Computed values

Compound, Symmetry, Case, Theory, Result
AsClSi, Ima2, -, PBE+D3(BJ), energy of formation -0.09 eV/atom
niobium indium sulfide NbInS2, P-6m2, -, HSE03, calculated band gap 0.00 eV
lithium tantalum niobium oxide Li2TaNbO6, R3, -, HSE06@PBE, calculated band gap 5.44 eV
Ge4STe3, Pm, +3% biaxial strain in the (010) plane, r2SCAN+rVV10, lattice constant a 4.440 Å; lattice constant b 4.024 Å; lattice constant c 12.26 Å; density 5.374 g/cm³; mean distance to the nearest neighbour 2.684 Å; shortest distance from S to its first shell of neighbours 2.463 Å